Simulation summary

Formula	Space group	Case	Method	Remark	Electron affinity [eV]
SrO2 (strontium peroxide)	Pnma	(0 1 0) surface plane, terminated by SrO2 over SrO2, from the bulk band edges	HSE	-	0.55
GaCrTaO6	P42nm	(100) surface, ending in 3 O over GaCrTa, from the bulk band edges	r²SCAN	-	6.55
Pt1 Se1(1 0 0) slab	P4_2/mmc	terminated by a half layer of PtSe2 over Pt, from the bulk band edges	r²SCAN	-	5.59
Br12 Ni1 Sc7(11-20) slab	R-3	terminated by Br over Br, Br and Sc, from the bulk band edges	HSE	-	3.38
Rb2LiVCl6	C2/m	(100) surface, ending in Rb over Cl, from the bulk band edges	HSE	-	3.71
BaMg(CO3)2	R-3m	(10-14) surface, ending in O over 2 O, from the bulk band edges	HSE	-	1.02
orthorhombic Sr2ScGaO5(1 1 0) slab	-	terminated by a half layer of Sc over SrO, from the bulk band edges	HSE	-	-0.14
tetragonal barium tungstate(1 1 0) slab	-	terminated by O over O, from the bulk band edges	HSE	-	1.95
Eu2 H4 Pd1(0 0 1) slab	Pnma	terminated by Eu over 2 H, from the bulk band edges	r²SCAN	-	1.37
Cl3 N1 Nd2(1 0 0) slab	Pbcn	terminated by Cl over Nd, from the bulk band edges	r²SCAN	4f levels left out	3.11
M'-type thulium tantalate(1 1 -1) slab	-	terminated by O over 2 O, from the bulk band edges	r²SCAN	4f levels left out	3.05
B1 F5 Mg1(1 0 0) slab	C2/c	terminated by F over MgBF3, from the bulk band edges	r²SCAN	-	1.35
Cd1 Mg1 S4 Zn2(0 0 1) slab	I-42m	terminated by a half layer of Zn over 2 S, from the bulk band edges	r²SCAN	-	3.57
C7H6NNaO3S2(0 1 2) slab	P2_12_12_1	terminated by H over H, H and NaHOS, from the bulk band edges	r2SCAN+rVV10	-	3.08
AgSbSO2F6	P21/c	(010) surface, ending in O (out of SO) over F, O, S (out of SO), 2 F, Ag (out of AgSb), Sb (out of AgSb), 2 F, O (out of SO), F, F, F, O, S (out of SO) and 2 F, from the bulk band edges	HSE	-	5.23
Cd1 Ga1 Sb1 Se1(01-18) slab	R3m	terminated by Se over CdGaSb, from the bulk band edges	r2SCAN+rVV10	-	4.51